First-principles data

formula; space group; case; method; result; expt.
Cu2ZnZrSe4; #121; -; PBEsol; "a 5.702 angstrom; c-axis lattice parameter 11.10 angstrom; mass density 5.517 g/cm³; nearest-neighbor distance averaged over all atoms 2.424 angstrom; average bond length from Cu to its 4 closest atoms 2.398 angstrom"; -
stannite Cu2CdSiTe4; I-42m; Se substituting for Cu, 1 in 8; r2SCAN; "a 6.181 angstrom; c-axis lattice parameter 11.94 angstrom; mean dopant-site bond length (CN = 4) 2.972 angstrom; atomic volume change ΔΩ/Ω0 1.764 %"; -
zinc-blende MnTe; -; -; HSE06; "a 6.419 angstrom; mass density 4.584 g/cm³; nearest-neighbor distance averaged over all atoms 2.780 angstrom; average bond length from Mn to its 4 closest atoms 2.780 angstrom"; "a = 6.338 Å (α, zinc blende, 298 K); MnTe (hexagonal, P63/mmc): density 6 g/cm³ (298 K)"
CaSnBr4; C2/m; -; r²SCAN+rVV10; "a 14.49 angstrom; cell length b 4.250 angstrom; c-axis lattice parameter 7.463 angstrom"; -